Computed values

hybrid DFT (HSE06) predicts that a neutral Cu interstitial in Ag8Cu [P-3m1] (36-atom cell, Ag-rich) (remark: doubtful: it includes the strain energy of another functional's geometry) has an E<sub>form</sub> of 1.51 eV.
DFT (PBEsol) gives a neutral N monovacancy (V<sub>N</sub>) in Al<sub>4</sub>CN<sub>2</sub>O [I-42m] (pure-element reservoirs, 40-atom supercell) (remark: doubtful) an E<sub>form</sub> of 5.22 eV.
DFT (LDA) gives a neutral Ni-on-Hf antisite (14-fold site) in HfPdNiAl [P-6m2] (32-atom cell, from the pure elements) (remark: doubtful: it includes the strain energy of another functional's geometry) an E<sub>form</sub> of 2.90 eV.
MACE-MPA-0 (machine-learned potential) gives a neutral O interstitial in PdZn7 [Fm-3m] (32-atom cell, Pd-rich) an E<sub>form</sub> of -1.58 eV.
MACE-MPA-0 (machine-learned potential) predicts that neutral interstitial Cu (Cu<sub>i</sub>) in ZnMgO<sub>2</sub> [P6<sub>3</sub>mc] (pure-element reservoirs, 32-atom supercell) has an E<sub>form</sub> of 3.33 eV.
DFT (r2SCAN) gives a neutral Cs monovacancy (V<sub>Cs</sub>) in SnCsSb [C2/m] (pure-element reservoirs, 36-atom supercell) an E<sub>form</sub> of 1.71 eV.
PET-OMat-S (machine-learned potential) predicts that a neutral Ti vacancy in Ti2V8GeSi5 [P1] (32-atom cell, from the pure elements) has an E<sub>form</sub> of 1.91 eV.
DFT (r2SCAN) predicts that a neutral Pd vacancy (9-fold site) in GdPdIn [P31m] (27-atom cell, from the pure elements) has an E<sub>form</sub> of 2.13 eV.